β-Si3N4(0001) with 6.0 F and 6.0 NH per nm², surface Si atom (bonded to F and 2 N, and to F of the adsorbate; 0.4 Å below the adsorbate-free surface's top heavy atom) beside reacted F2 (split into F (on N) and F (on Si)), coverage 0.67 per nm²; r²SCAN+rVV10 (remark: other products may be lower); silicon–fluorine bond length: 1.59 Å; Si-N bond length (min): 1.70 Å; largest bond length d(Si–N): 1.71 Å; r(Si_surf–F_ads): 1.59 Å
α-cristobalite SiO₂(101) at a surface fluorine coverage of 4.9 nm⁻², surface Si atom (bonded to F and 3 O, and to N of the adsorbate; 1.2 Å below the adsorbate-free surface's top heavy atom) beside intact adsorbed HNMe2, coverage 0.61 per nm²; r²SCAN+rVV10; silicon–fluorine bond length: 1.61 Å; Si-O bond length (min): 1.64 Å; largest bond length d(Si–O): 1.70 Å; r(Si_surf–N_ads): 2.07 Å
H-covered Si(100)-p(2×1) with all dimers doubly occupied (one H per dimer Si), Si atom (in F2Si; bonded to 2 F, and to 2 Si of the surface) of reacted SiF2 (inserted into a surface Si-Si bond), coverage 0.85 per nm²; r²SCAN+rVV10 (remark: other products may be lower); silicon–fluorine bond length: 1.60 Å; Si–Si(surface) bond distance: 2.34 Å; vertical position with respect to the top non-H surface atom prior to adsorption: 1.5 Å